DFT results

compound; space group; case; theory; remark; result
O9ReW2; Cmmm, orthorhombic; -; DFT-PBEsol; -; density of states within about 0.4 eV of the Fermi level 0.136 states/eV per atom
AlC4SiTa6; P-6m2, hexagonal; -; DFT-r2SCAN; -; density of states within about 0.4 eV of the Fermi level 0.311 states/eV per atom
Al2Mn2PbSi; P4mm, tetragonal; magnetic ordering: ferromagnetic; DFT (LDA); -; "density of states within about 0.4 eV of the Fermi level 0.732 states/eV per atom; spin polarisation near the Fermi level -45.57 %; largest spin moment on one atom 1.388 μB"
CdCoO2; Pmc2_1, orthorhombic; antiferromagnetic order between adjacent (100) planes; DFT-PBE; -; "density of states within about 0.4 eV of the Fermi level 0.333 states/eV per atom; largest spin moment on one atom 2.422 μB"
S8TaW3; P-6m2, hexagonal; -; DFT-r2SCAN; -; density of states within about 0.4 eV of the Fermi level 0.165 states/eV per atom
GaSb; Pa-3; at 2 GPa; PBE+D3; -; density of states within about 0.4 eV of the Fermi level 0.166 states/eV per atom
LuPtBi; P-43m; -; DFT-PBEsol; doubtful; density of states within about 0.4 eV of the Fermi level 0.557 states/eV per atom
CuInO; Cmme, orthorhombic; -; PBEsol+U; -; density of states within about 0.4 eV of the Fermi level 0.129 states/eV per atom
CoPW; Pnma, orthorhombic; -; AM05; -; density of states within about 0.4 eV of the Fermi level 0.608 states/eV per atom
Al10Ni3Rh2; P4/mmm, tetragonal; -; DFT-r2SCAN; -; density of states within about 0.4 eV of the Fermi level 0.379 states/eV per atom
Co6Ge6Zr; P6/mmm, hexagonal; -; DFT (LDA); -; density of states within about 0.4 eV of the Fermi level 0.733 states/eV per atom
Sn7Si5; P3m1; -; DFT-PBE; -; density of states within about 0.4 eV of the Fermi level 0.186 states/eV per atom